First-principles data

The (101) surface of Y2FeAl4Ge2 in I4/mmm (ending in Al over Ge) was studied in r2SCAN meta-GGA, where its surface energy σ equals 1.5 J m⁻². The (001) surface of BaYF5 in C2/c (ending in F over F and BaYF) was studied in r2SCAN meta-GGA, where its surface energy σ equals 0.7 J m⁻².